Calculated properties

## W3GeSi5 (C2)
PBEsol results
a-axis lattice constant: 4.620 Å
unit-cell parameter b: 7.989 Å
length of lattice vector c: 6.641 Å
crystallographic density Dx: 10.36 g/cm³
average distance from each atom to its closest neighbor: 2.563 Å
conventional unit cell angle β: 90.27 degrees

## TiTaRu2 (P4/mmm, #123)
PBEsol results
a-axis lattice constant: 3.067 Å
length of lattice vector c: 6.280 Å